First-principles data

PBE0 run on Li2BiVO6 (space group R3) finished: computed energy band gap = 3.05 eV
r²SCAN+D3(BJ) run on ordered NbW0.5Mo0.5Se4 (space group Pmm2, orthorhombic), -2.25% uniaxial strain along [001] finished: first-shell W bond distance (max.) = 2.554 Å, average strain perpendicular to the loading direction = 0.445 %
PBE run on NbTaS5 (space group Pm, monoclinic) finished: DOS within ~0.2 eV of EF = 0.567 states/eV per atom
WC run on Cd2InSbO2 (space group I4/mmm), at 2.5 GPa finished: computed energy band gap = 0.00 eV
HSE06@PBE run on Ba4P2FCl (space group C2/m, monoclinic), +1% biaxial strain in the (010) plane, other dimensions held finished: computed energy band gap = 1.81 eV
PBE run on Zn3Ni3Ge2 (space group Pm, monoclinic) (remark: doubtful: it includes the strain energy of another functional's geometry) finished: formation energy = -0.09 eV/atom
PBEsol run on PbSi2CGe2 (space group P3m1, trigonal) (remark: doubtful: the cells may differ in a second way, such as a distortion that only some of them made, so their differences needn't come from the stated change) finished: volumetric mass density = 6.412 g/cc, nearest-neighbor distance averaged over all atoms = 2.292 Å, unit cell dimension a = 3.202 Å, length of lattice vector c = 12.27 Å, average of the 4 shortest interatomic distances from the Pb site = 3.167 Å
PBEsol run on Co2RhIr (space group Cm, monoclinic) finished: formation energy = 0.05 eV/atom
PET-MAD-S 1.6 (machine-learned potential) run on In4Al4P4Sb3As (space group R3m), -0.5% biaxial strain in the (0001) plane finished: lowest zone-center optical phonon frequency (negative if imaginary) = 40.81 cm-1
MACE-MPA-0+D3(BJ) (machine-learned potential) run on ordered In0.75Al0.25Sb0.5As0.5 (space group C2, monoclinic), +0.8% biaxial strain in the (100) plane finished: strain energy Es = 0.615 meV/atom, mean biaxial stress (tension positive) = 0.408 GPa
MACE-MPA-0 (machine-learned potential) run on LuYO3 (space group P3m1, trigonal) (remark: without LO-TO splitting) finished: highest phonon wavenumber at q = 0 (without LO–TO splitting) = 493 cm-1
PBE run on GaLiSSe, sheet (remark: doubtful: the cell's symmetry or starting geometry may have kept it from a lower structure) finished: E_vac − EF = 6.39 eV